Compound & Symmetry & System & Functional & Remark & ρ$_{res}$ [μΩ-cm] & ρ$_{res}$/c (c = defect concentration) [μΩ cm per % of sites] \\
\hline
tungsten & Im-3m & random distribution of Ga on the W sublattice, 12.0 per 100 lattice sites, atoms at rest, averaged over directions & PBEsol + Kubo-Greenwood & spin-orbit coupling, which is left out, would probably raise it & 119 & 9.9 \\
Al3Sc & Pm-3m & randomly placed Ge atoms on Al sites, 12.0 per 100 lattice sites, or 16% of the Al sites, atoms at rest, averaged over directions & PBEsol + Kubo-Greenwood & - & 24.2 & 2.0 \\